Simulation summary

[r2SCAN+rVV10] C12H14ClNO2S (P-1, no. 2): average Bader volume per C atom = 9.4 Å^3, average Bader volume per H atom = 6.6 Å^3, average Bader volume per O atom = 15.1 Å^3, average Bader volume per N atom = 14.7 Å^3, average Bader volume per S atom = 23.3 Å^3, average Bader volume per Cl atom = 29.7 Å^3
[r2SCAN+U] Mg3Fe3(PO4)4 (P1, no. 1): average Bader volume per Mg atom = 4.9 Å^3, average Bader volume per Fe atom = 11.5 Å^3, average Bader volume per P atom = 2.8 Å^3, average Bader volume per O atom = 16.1 Å^3
[DFT-r2SCAN] SrCaSi (P4/nmm): average Bader volume per Sr atom = 23.8 Å^3, average Bader volume per Ca atom = 17.5 Å^3, average Bader volume per Si atom = 59.5 Å^3
[r2SCAN+rVV10] KAg2SbS4 (I-42m, no. 121): average Bader volume per K atom = 20.3 Å^3, average Bader volume per Ag atom = 22.7 Å^3, average Bader volume per Sb atom = 18.2 Å^3, average Bader volume per S atom = 28.2 Å^3
[DFT-r2SCAN] Sr2Ag2Ga (C2/m): average Bader volume per Sr atom = 22.2 Å^3, average Bader volume per Ag atom = 34.1 Å^3, average Bader volume per Ga atom = 25.6 Å^3
[DFT-r2SCAN] scandium trialuminide (I4/mmm, no. 139): average Bader volume per Sc atom = 11.6 Å^3, average Bader volume per Al atom = 19.2 Å^3
[DFT-r2SCAN] ZrNbRh6 (P6_3/mmc, no. 194): average Bader volume per Zr atom = 11.5 Å^3, average Bader volume per Nb atom = 12.3 Å^3, average Bader volume per Rh atom = 15.8 Å^3
[r2SCAN+rVV10] rock-salt europium sulfide: average Bader volume per Eu atom = 19.6 Å^3, average Bader volume per S atom = 30.1 Å^3
[r2SCAN+rVV10] Na3AcBi2S6 (C2/m): average Bader volume per Na atom = 9.5 Å^3, average Bader volume per Bi atom = 21.9 Å^3, average Bader volume per Ac atom = 24.3 Å^3, average Bader volume per S atom = 33.1 Å^3
[DFT-r2SCAN] BaCu2Zn5 (Immm, no. 71): average Bader volume per Ba atom = 26.1 Å^3, average Bader volume per Cu atom = 16.4 Å^3, average Bader volume per Zn atom = 17.7 Å^3
[r2SCAN+rVV10] LiPbLaSe3 (P2_1/m, no. 11): average Bader volume per Li atom = 3.6 Å^3, average Bader volume per Pb atom = 25.8 Å^3, average Bader volume per La atom = 22.5 Å^3, average Bader volume per Se atom = 36.1 Å^3
[r2SCAN+rVV10] Ge4Se3S (P-1, no. 2): average Bader volume per Ge atom = 19.5 Å^3, average Bader volume per Se atom = 27.1 Å^3, average Bader volume per S atom = 24.9 Å^3